Computed values

formula	symmetry	method	result
Ca₂Pd₂Pt₆P (calcium palladium platinum phosphide)	Amm2, orthorhombic	r²SCAN	resistivity × MFP, worst axis 43.5 ×10⁻¹⁶ Ω m²
intermetallic Y₃Mg₃Ir₂Ag	P-62m, hexagonal	r²SCAN	resistivity × MFP, worst axis 30.3 ×10⁻¹⁶ Ω m²
intermetallic RhInGa₃	P1, triclinic	r²SCAN	resistivity × MFP, worst axis 37.2 ×10⁻¹⁶ Ω m²
ordered SnTe₀.₅Se₀.₅	R3m, rhombohedral	r2SCAN+rVV10	resistivity × MFP, worst axis 391 ×10⁻¹⁶ Ω m²
NpOs₂Si₂ (neptunium osmium silicide)	I4/mmm, tetragonal	r²SCAN	resistivity × MFP, worst axis 19.3 ×10⁻¹⁶ Ω m²; current spin polarization -9 %
intermetallic Pt₂RhIn	I-4m2, tetragonal	r²SCAN	resistivity × MFP, worst axis 10.4 ×10⁻¹⁶ Ω m²; current spin polarization 32 %
intermetallic MoMn₃Pd₁₂	P4/mmm, tetragonal	r²SCAN	resistivity × MFP, worst axis 27.8 ×10⁻¹⁶ Ω m²; current spin polarization -15 %
Sr3RhAu2	Pnma	r²SCAN	resistivity × MFP, worst axis 44.2 ×10⁻¹⁶ Ω m²
intermetallic Mg₄Ag₂Zn₃	P-3m1, trigonal	r²SCAN	resistivity × MFP, worst axis 15.1 ×10⁻¹⁶ Ω m²
Sr2LaNi4Ga2	C2/m	r²SCAN	resistivity × MFP, worst axis 35.1 ×10⁻¹⁶ Ω m²
intermetallic KPd₂Bi₂	C2/m, monoclinic	r2SCAN+rVV10	resistivity × MFP, worst axis 28.1 ×10⁻¹⁶ Ω m²
HfVIr	Imma	r²SCAN	resistivity × MFP, worst axis 16.7 ×10⁻¹⁶ Ω m²
PrOs₂B₂ (praseodymium osmium boride)	Fddd, orthorhombic	r²SCAN	resistivity × MFP, worst axis 39.7 ×10⁻¹⁶ Ω m²
intermetallic Y₆AgGa₂	Immm, orthorhombic	r²SCAN	resistivity × MFP, worst axis 82.4 ×10⁻¹⁶ Ω m²
intermetallic Ag₄Zn₃Ga	P4/mmm, tetragonal	r²SCAN	resistivity × MFP, worst axis 11.9 ×10⁻¹⁶ Ω m²
GaTaSe2	P-6m2	r²SCAN	resistivity × MFP, worst axis 29.9 ×10⁻¹⁶ Ω m²
intermetallic Zr₃Au₂Ga₄	C2/m, monoclinic	r²SCAN	resistivity × MFP, worst axis 23.4 ×10⁻¹⁶ Ω m²
intermetallic CrMn₅Co₂	I4/mmm, tetragonal	r²SCAN	resistivity × MFP, worst axis 22.9 ×10⁻¹⁶ Ω m²; current spin polarization 24 %
intermetallic Sc₆Cu₅In	Cmmm, orthorhombic	r²SCAN	resistivity × MFP, worst axis 15.8 ×10⁻¹⁶ Ω m²
intermetallic YPb₂	Cmcm, orthorhombic	r²SCAN	resistivity × MFP, worst axis 19.9 ×10⁻¹⁶ Ω m²
CaAg2Zn4	I4/mmm	r²SCAN	resistivity × MFP, worst axis 15.5 ×10⁻¹⁶ Ω m²
intermetallic Sr₂Bi₃	Immm, orthorhombic	r2SCAN+rVV10	resistivity × MFP, worst axis 145 ×10⁻¹⁶ Ω m²
intermetallic Ca₂AuZn₇	P-4m2, tetragonal	r²SCAN	resistivity × MFP, worst axis 17.1 ×10⁻¹⁶ Ω m²
intermetallic Mg₃Rh₂Ga₄	C2/m, monoclinic	r²SCAN	resistivity × MFP, worst axis 18.5 ×10⁻¹⁶ Ω m²